DFT results

Task: estimate the r2SCAN+rVV10 result for the etch step H(g) → H (on the site's neighbour Si), with the surface's Si-Si parted (the first reaction of H• near the Sn-Si back bond of (*Si)2(*SiH)SnH; Sn in place of the reacting Si atom) on Si(100)-(2×1), with one H on each dimer atom (1.18 nm² cell).
Answer: equilibrium length of the product's new Si-H bond 1.51 Å